HSE06//r²SCAN+rVV10 gives β-Si3N4(0001) with 6.0 NH2 and 6.0 NH per nm², in which Br has replaced 6.0 NH2 per nm² (A = 1.50 nm² per surface cell) a highest occupied level of the slab's upper half (relative to vacuum) of -7.03 eV and a lowest unoccupied level of the slab's upper half (relative to vacuum) of -1.26 eV.